Calculated properties

crystal & symmetry & system & method & remark & result & expt. \\
\hline
Au2Li & P-3m1 & +3.6% equibiaxial strain in (0001), other strain components zero & SevenNet-l3i5 (machine-learned potential) & - & lowest zone-center optical phonon frequency (negative if imaginary) 39.89 1/cm & - \\
AgCuCr2O4 & C2/m & +4.5% shear strain between [100] and [010] & DFT (PBEsol) & - & average nearest-neighbour interatomic distance 1.940 Å; minimum distance from O to its nearest neighbors 1.890 Å; maximum distance from O to its first-shell neighbors 2.033 Å & - \\
IMgN3Zr2 & P4/mmm & - & DFT (PBEsol) & - & lowest zone-center optical phonon frequency (negative if imaginary) 34.56 1/cm & - \\
Al2GaPtRu2 & Cmmm & under an applied pressure of 2.5 GPa & DFT (PBE) & - & calculated band gap 0.0 eV & - \\
C7Si6Sn & R3m & - & DFT (PBEsol) & - & hole effective mass (harmonic mean over directions) 0.567 m₀ & - \\
BiFe2O6Sc & R3 & - & CHGNet 0.3.0 (machine-learned potential) & without LO-TO splitting & highest optical phonon frequency at Γ 574 1/cm & - \\
In4Al4As7Sb & Pm & +0.5% biaxial strain in the (001) plane & DFT (PBE) & - & mean atomic volume 27 Å^3/atom & - \\
PtCdSb3 & I4mm & - & DFT (PBE) & - & DOS within ~0.2 eV of EF 0.506 states/eV per atom & - \\
Ga4PAsSb2 & Pm & +2.4% uniaxial strain along [100] & DFT (PBE) & - & ΔE vs. the undeformed cell 2.955 meV/atom; uniaxial stress σ (positive in tension) 1.607 GPa & - \\
ordered AlP0.8As0.2 & R3m & - & GFN1-xTB (tight binding) & - & lowest zone-center optical phonon frequency (negative if imaginary) 51.27 1/cm & - \\
MgS2Sn & P4mm & - & PW91 & - & calculated Eg^dir 1.305 eV & - \\
ordered Si0.375Ge0.625 & Pmm2 & - & r2SCAN meta-GGA & - & lowest zone-center optical phonon frequency (negative if imaginary) 87.40 1/cm & - \\
Sn8SSe5Te2 & Pm & - & rev-vdW-DF2 & - & hole effective mass (harmonic mean over directions) 0.272 m₀ & - \\
GeNiPtSi & Pmc2_1 & +1% uniaxial strain parallel to [001] & DFT (PBEsol) & - & mean atomic volume 14 Å^3/atom & - \\
BiVO4 & Cmmm & on the lattice of BiNbO4 & DFT (PBE) & - & average nearest-neighbour interatomic distance 2.011 Å; average distance from the V site to its 6 nearest neighbors 1.980 Å & - \\
AuCoSn8 & C222 & - & PET-OMat-S (machine-learned potential) & - & modulus of rigidity (Hill average) 20.63 GPa; Young's modulus (Voigt–Reuss–Hill average) 54.48 GPa & - \\
PdTi2Zn & P4/mmm & - & MACE-MPA-0 (machine-learned potential) & - & mean atomic volume 16 Å^3/atom & - \\
ordered In0.5Sc0.5N & P3m1 & 38% unlike-species pairs, P3m1 ordering & DFT-LDA & - & crystallographic density Dx 5.459 g/cm³; average nearest-neighbour interatomic distance 2.090 Å; a 3.519 Å; lattice parameter c 21.31 Å & - \\
GaTe & R3m & - & PBE+D3(BJ) & - & crystallographic density Dx 5.502 g/cm³; average nearest-neighbour interatomic distance 2.563 Å; a 4.081 Å; lattice parameter c 24.78 Å; shortest Ga–X distance (X any atom) 2.447 Å & GaTe (monoclinic, C2/m): density 5.44 g/cm³ \\
Co3Ge2SiTi3 & P-6 & (10-10) biaxial strain, ε = +0.75% & DFT (PBEsol) & - & DOS within ~0.2 eV of EF 0.761 states/eV per atom; ΔE vs. the undeformed cell 1.113 meV/atom; average in-plane stress (tensile positive) 2.423 GPa & - \\
Ag5PdSn2 & Pmm2 & - & DFT-LDA & - & crystallographic density Dx 10.72 g/cm³; average nearest-neighbour interatomic distance 2.822 Å; a 4.661 Å; cell length b 5.743 Å; lattice parameter c 5.111 Å; average distance from the Pd site to its 12 nearest neighbors 2.885 Å & - \\
W3GeSi5 & Cm & - & rev-vdW-DF2 & - & ΔHf -0.2 eV atom⁻¹ & - \\
AgAl2Cu5 & R-3m & - & DFT (PBE) & - & ΔHf -0.1 eV atom⁻¹ & - \\
AsAuCs2I6 & Fm-3m & - & DFT (PBEsol) & - & mean atomic volume 38 Å^3/atom & - \\
CaAl2HfO6 & R32 & - & DFT (PBE) & - & mean atomic volume 10 Å^3/atom & - \\
ordered W0.5Mo0.5O3 & P4/nmm & 100% unlike-species pairs, P4/nmm ordering & HSE06 hybrid DFT & - & calculated band gap 1.2 eV & - \\
ordered GaSe0.75S0.25 & P-6m2 & - & r2SCAN+rVV10 & - & calculated Eg^dir 1.201 eV & - \\
rock-salt TiN & Fm-3m & +1.5% uniaxial strain along [111], other dimensions held & rev-vdW-DF2 & - & DOS within ~0.2 eV of EF 0.430 states/eV per atom; ⟨vF⟩ 6.905 10⁵ m/s; ΔE vs. the undeformed cell 3.314 meV/atom; uniaxial stress σ (positive in tension) 7.386 GPa & - \\
Al10MoNb & R-3 & -2% uniaxial strain parallel to [0001] & DFT (PBEsol) & - & a 4.989 Å; lattice parameter c 25.80 Å; crystallographic density Dx 4.109 g/cm³; average nearest-neighbour interatomic distance 2.686 Å; minimum distance from Al to its nearest neighbors 2.678 Å; maximum distance from Al to its first-shell neighbors 2.983 Å & - \\
CsCl-type cesium iodide & Pm-3m & under an applied pressure of 2 GPa & r2SCAN meta-GGA & - & hole effective mass (harmonic mean over directions) 0.829 m₀; m.p. 1557 K & CsI (Pm-3m) at ambient pressure: melting point 621 °C (Tl-activated) \\
Al2C4Hf3Nb3 & P3m1 & under an applied pressure of 6 GPa & SevenNet-0 (machine-learned potential) & - & mean atomic volume 14 Å^3/atom & - \\
Cl6InK2Li & P4/mmm & - & DFT (PBEsol) & - & calculated band gap 1.4 eV & - \\